Simulation summary

Compound	Symmetry	System	Method	Remark	Result
ZrO2	Pca21	Er on Zr's site, in the growth that favours it most, with chemical potentials relative to the elements of -8.12 eV for Er and -8.99 eV for Zr	r²SCAN with HSE06 band edges	the guest's 4f shell is frozen; not checked against measurements	defect formation energy of the +1 charge state for EF at the valence band edge 1.08 eV; defect formation energy of the -1 charge state for EF at the valence band edge 2.55 eV; energy of defect formation with the Fermi level at the gap centre -0.20 eV
clean TiN(100) surface	-	reaction [C5H4N]* + Ru(EtCp)(dmpd) → dmpd* + [C5H4N]Ru(EtCp)* (Ru(EtCp)(dmpd) = (2,4-dimethylpentadienyl)(ethylcyclopentadienyl)ruthenium) at a full inhibitor layer of pyridine (bound by pyridine → C5H4N* + ½ H2; 4.5 per nm²), surface cell area 1.78 nm², p = 10 Pa	transition-state theory on optB88-vdW//r²SCAN+rVV10	not checked against measurements; from a constrained structure, not a true saddle; the final products' energy is unknown; with estimated vibrations	common logarithm of the net per-site reaction rate in s⁻¹ at 150 °C, competition from other reactions ignored -80.0; common logarithm of the net per-site reaction rate in s⁻¹ at 250 °C, competition from other reactions ignored -65.0; common logarithm of the net per-site reaction rate in s⁻¹ at 350 °C, competition from other reactions ignored -54.8
Ru_4 cluster adsorbed on bare tetragonal W2N(001) adopting the β-Mo2N structure	-	lowest-lying isomer found, unreacted with the support	r²SCAN+rVV10	this method missed its lab check; rests on an intact structure that is metastable against reacting with the surface; the slab's magnetism may be an artefact; the surface is metastable, as it has a lower form	average adatom–adatom binding energy per atom of the cluster, isolated-adatom reference (positive = attractive) 0.18 eV; energy required to detach a single atom from the cluster onto the bare surface as an isolated adatom 0.47 eV; energy per atom relative to the bulk metal 0.86 eV; cohesive energy per atom of the adsorbed cluster, including its bonding to the surface, vs. free atoms (positive = bound) 5.81 eV; binding energy relative to separate adsorbed clusters of 2 and 2 atoms (positive if bound) 1.14 eV
a-SiO2 (4.1 Si-CH3/nm²)	-	O atom (in C4H8O; bonded to C, and to Si of the surface) of reacted butanal (turned into C5H11O (with CH3 from the slab, on Si)), surface coverage 0.69 nm⁻²	r²SCAN+rVV10	one small patch, and a learned potential made the glass; other products may be lower	d_O-C 1.45 Å; adsorbate–surface O–Si bond length 1.62 Å; height above the topmost non-hydrogen atom of the adsorbate-free surface -0.8 Å
the gas-phase dissociative ionization e⁻ + Mo(NtBu)F → Mo(NtBu)⁺ + F + 2 e⁻	-	-	B2GP-PLYP-D3(BJ)//ωB97X-D3(BJ)	not checked against measurements; spin-contaminated	thermodynamic threshold energy at 0 K 12.24 eV
gas-phase dissociation n-C3F7OCH3 → n-C3F7 + OCH3	-	parent molecule: heptafluoropropyl methyl ether	ωB97M-V//ωB97X-D3(BJ)	not checked against measurements	bond dissociation energy (BDE) at 0 K 4.25 eV
FeSi-type CoSi	-	Si_Co	RPBE	not checked against measurements	defect relaxation volume 5.8 Å^3; strain derivative of the formation energy under tensile biaxial strain in the (001) plane -91 meV/%; dE_f/dε (uniaxial stress ∥ [100], tensile ε > 0) -33 meV/%
organosilicate glass (SiCOH) with 25% of the bridging O atoms replaced by CH2 (Si32C16O48H32 supercell)	-	reaction Si-C + H2 → Si-H + H-C of one molecule with one Si-C bond, for one 1.88 Å Si–C bond selected for low transition-state energy, attacked Si coordinated by 1 O and 3 C, leaving C by 2 H and 2 Si, at 107°, 108° and 117° to the breaking bond	rev-vdW-DF2 on r²SCAN+rVV10 geometries	barely checked against measurements; the glass is a bond-switching model; other bonds change too; probably about 0.2 eV too low, to judge by coupled cluster on molecules	TS energy (relative to the isolated molecule and bare glass) 2.60 eV; barrier to reaction from the molecule's energetically most favourable state beside the bond 2.57 eV
GaBr3⁺ + CO + 2e⁻ channel in electron ionization of gas-phase GaBr3(CO)	-	-	ωB97M-V//ωB97X-D3(BJ)	not checked against measurements	thermodynamic threshold energy at 0 K 10.62 eV
gas-phase dissociation GaH2(NEtMe) → GaH2 + NEtMe	-	-	PBE0-D3(BJ)//ωB97X-D3(BJ)	not checked against measurements	bond dissociation energy (BDE) at 0 K 3.25 eV
Ni_5/β-Mo2N(001) (bare surface)	-	lowest-lying isomer found, unreacted with the support	DFT-PBEsol	the same calculation in r2SCAN+rVV10 missed its lab check; the flat form isn't level	average adatom–adatom binding energy per atom of the cluster, isolated-adatom reference (positive = attractive) 0.09 eV; energy required to detach a single atom from the cluster onto the bare surface as an isolated adatom -0.10 eV; energy per atom relative to the bulk metal 0.51 eV; cohesive energy per atom of the adsorbed cluster, including its bonding to the surface, vs. free atoms (positive = bound) 4.95 eV
bare Ru(0001)	-	reaction TaCl5 → TaCl4* + Cl*, 1.01 nm² cell, gas at 10 Pa	transition-state theory on rev-vdW-DF2//r²SCAN+rVV10	this method missed its lab check on sticking probabilities	common logarithm of the net per-site reaction rate in s⁻¹ at 150 °C, competition from other reactions ignored 4.1; common logarithm of the net per-site reaction rate in s⁻¹ at 250 °C, competition from other reactions ignored 4.1; common logarithm of the net per-site reaction rate in s⁻¹ at 350 °C, competition from other reactions ignored 4.0; common logarithm of the net per-site reaction rate in s⁻¹ at 450 °C, competition from other reactions ignored 3.9
zinc-blende Si0.5Ge0.5	-	vanadium at an interstitial site, atomically ordered alloy, global-minimum geometry for each charge state q	DFT-HSE06	the spin is unsure; not checked against measurements	formation energy relative to the unstrained crystal at -1.5% hydrostatic volume strain, defect charge 0 30 meV; formation energy relative to the unstrained crystal at +1.5% hydrostatic volume strain, defect charge 0 -28 meV; strain-induced shift in formation energy for the lowest-energy defect orientation, uniaxial stress along [110], -1% strain, q = 0 3 meV
wurtzite Al0.75Sc0.25N alloyed with Lu at 8.33% of the cation sites	-	stress-free, Al32Sc12Lu4N48 SQS supercell, one configuration, monodomain	DFT-r2SCAN	not checked against measurements	piezoelectric stress coefficient e33 2.32 C m⁻²; piezoelectric stress coefficient e31 -0.71 C m⁻²; piezoelectric stress coefficient e15 -0.25 C m⁻²; effective e31 of a clamped film -2.04 C m⁻²
diamond cubic Si	-	Ca_i, charge +1, spin 1/2, about C3v symmetry, nucleus: Ca with 10 Si at 2.55 to 2.83 Å, part of the defect and with the most spin	PBEsol on HSE06 geometries	probably depends on the cell's size	calcium-43 NQCC 0.30 MHz; net spin within the atom's Voronoi cell 0.057 electrons
*BHBr2 → *BHBr + *Br over Mo(321)	-	-	rev-vdW-DF2	-	B-Br separation at the saddle point for the dissociating bond 2.35 Å; TS imaginary mode frequency with a frozen slab (absolute value) 95 1/cm; Q_ads^TS (Bader, net) -0.94 e; ZPE difference between transition state and initial state -0.01 eV
gas-phase electron-impact dissociative ionization AuCl(C2H4) + e⁻ → C2H4⁺ + AuCl + 2e⁻	-	-	r²SCAN-D4//ωB97X-D3(BJ)	not checked against measurements	thermodynamic threshold energy at 0 K 12.51 eV
ordered In0.75Al0.25As	P-43m, no. 215	Ru_In, ordered alloy	r²SCAN+rVV10 with HSE06 band edges	a further charge may be stable	most positive stable charge state 1 e; lowest stable charge state q 0.00 e
amorphous Ta2O5 with 4.7 OH per nm²	-	reaction O-H* + Hf(NMe2)4 → O-Hf(NMe2)3* + HNMe2 (Hf(NMe2)4 = tetrakis(dimethylamido)hafnium) at a full inhibitor layer of (dimethylamino)trimethylsilane (bound by SiMe3(NMe2) + H* → SiC3H9* + C2H7N; 3.9 per nm²), 1.27 nm² cell	optB88-vdW//r²SCAN+rVV10	not checked against measurements; from a constrained structure, not a true saddle; one patch of a glass that a learned potential made; the slab has a lower form	energy of the transition state with respect to the separated reactants 4.56 eV; barrier height measured from the adsorbed state 5.52 eV
an As dangling bond (backed by three Ga) near the interface of HfO2 on GaAs(110)	-	0.9 Å into the GaAs from interface 1, the upper (110) face of GaAs against HfO2, Fermi level at the VBM of GaAs, against H2 molecules	DFT-HSE06	one site in one model; not checked against measurements	defect formation energy from the H-passivated site, charge state -1 0.13 eV
polycrystalline C54 TiSi2 interconnect line with a 0.5 nm nonconducting liner	-	trench twice as deep as wide, 295 K, diffuse (p = 0) walls, grain length equal to conductor width	r²SCAN + a Boltzmann-Landauer line model	not checked against measurements; some of the line model's inputs missed their lab checks; the comparison may favor copper	resistance normalized to a Cu line with a 2 nm liner at 10 nm trench width 2.31; resistance normalized to a Cu line with a 2 nm liner at 20 nm trench width 3.80; resistance normalized to a Cu line with a 2 nm liner at 50 nm trench width 5.14
a-In–Ga–Zn–O with cation ratio In:Ga:Zn = 3:1:2	-	O atom (bonded to 1 In and 3 Zn; 3.35 Å from the defect) at an O vacancy holding one H (charge +1; as H on metal; the missing O was bonded to 2 In and 2 Zn; nearest metals Zn at 1.9 Å, In at 2.1 Å, In at 2.9 Å, Zn at 3.1 Å and Ga at 3.1 Å)	LAK on r²SCAN geometries	such values missed their lab check; a learned potential made the glass; the sign means little, as η is near 1	oxygen-17 quadrupolar coupling C_Q -2.65 MHz
Ta(NH3)Cl3* dissociation into TaCl3* + NH3* on the nitrogen-terminated (10-11) surface of ε-TaN	-	-	RPBE//rev-vdW-DF2	this method puts whole depositions too far uphill	reaction energy with each species adsorbed separately -0.66 eV
CaSi	Cmcm, no. 63	jump of one host Ca atom into a neighboring Ca vacancy, migration path of 3.9 Å, initial-to-final site vector (0, 0, -1) in crystal coordinates	RPBE + a wind-force scattering model	the same calculation in r2SCAN missed its lab check; the calculated sign isn't robust	electron-wind coefficient K = Z*_wind ρ for current along the jump (negative for a push along the electron flow) -33 μΩ-cm
gas-phase ligand exchange Ir(acac)(CO)2 + SiH(CH3)3 → IrH(CO)2 + Si(CH3)3(OC(CH3)(CHC(CH3)(O)))	-	acac: acetylacetonate	PW6B95-D3(BJ)//ωB97X-D3(BJ)	not checked against measurements	ΔHr(T = 298 K) 130.1 kJ/mol
diffusion of the Al vacancy along the metastable form of the Σ5 (310)[001] symmetric tilt grain boundary in θ-CuAl2	-	-	DFT-r2SCAN	not checked against measurements; metastable, as the host can rebuild around the defect	barrier height for diffusive migration along [001] 0.62 eV; barrier height for diffusive migration along [1-30] 1.00 eV; migration barrier along the easiest direction, referenced to bulk 0.07 eV; migration barrier in the easiest direction minus the bulk's, plus the segregation energy -0.87 eV
an O vacancy near the interface of amorphous Al2O3 on amorphous InGaZn4O7	-	1.4 Å into the amorphous InGaZn4O7 from interface 2, total charge +1, reaction: H in the O vacancy → the vacancy + H on a nearby anion	DFT-r2SCAN	one path at one site in one model; the products have a lower arrangement; only H's modes are counted; not checked against measurements	zero-point energy of the transition state minus that of the reactant state, with hydrogen -0.060 eV; change in forward barrier height due to zero-point energy, deuterated -0.043 eV; zero-point energy correction to the reverse barrier for hydrogen -0.195 eV; ΔZPE of the reverse barrier with deuterium -0.138 eV; zero-point energy contribution to ΔE of reaction, with hydrogen 0.135 eV; reaction ZPE change, products minus reactants, with D 0.095 eV
RhH(CO)3 + SiH4 → RhH2(SiH3)(CO)3 (gas phase, oxidative addition)	-	-	ωB97X-D3(BJ)	-	reaction entropy change ΔS at 298 K and a pressure of 1 bar -143.5 J/(mol K); vibrational zero-point term in ΔrH 9.7 kJ/mol
amorphous HfO2 with 6.7 OH per nm²	-	tetrakis(ethylmethylamido)hafnium adsorbed on a full inhibitor layer of trimethoxy(propyl)silane (bound by Si(nPr)(OMe)3 + H* → SiC5H13O2* + CH4O; 2.5 per nm²), 1.19 nm² cell	r²SCAN+rVV10	not checked against measurements; one patch of a glass that a learned potential made	adsorption energy for molecular (undissociated) adsorption, negative if favourable -0.75 eV
F substituting for O at a (11-20)-oriented 180° domain wall in R3c LiNbO3	-	Y-type domain wall, defect charge +1, position (0.25, 0.625, 0.875) referred to the paraelectric parent's rhombohedral cell, one defect per 82 Å² in the wall plane	r²SCAN on r²SCAN+rVV10 geometries	not checked against measurements	pristine-wall migration barrier for the same area of wall 0.214 eV
amorphous Al2O3 with 7.2 OH/nm²	-	full inhibitor layer of CF3C2H4SH (bound by CF3C2H4SH + OH* → C3H4SF3* + H2O), 1.11 nm² slab cell, inhibitor loading 2.7 molecules/nm²	rev-vdW-DF2//r²SCAN+rVV10	r2SCAN+rVV10 missed its lab check on layers' densities and losses; one patch of a glass that a learned potential made; the full layer is unfavourable at 200 °C and 100 Pa; the slab has a lower form	mean ΔE_rxn per molecule 0.03 eV; reaction energy for reinstating the most weakly bound molecule in the layer 0.21 eV
the aqueous equilibrium [La(H2O)9]³⁺ + C4H4O6²⁻ ⇌ [La(C4H4O6)(H2O)7]⁺ + 2 H2O	-	ligand, in any protonation state: L-tartrate	ωB97M-V/C-PCM//B3LYP-D4 with no outer waters	the same calculation in ωB97M-V/SMD missed its lab check	log10 K_assoc at T = 25 °C 16.9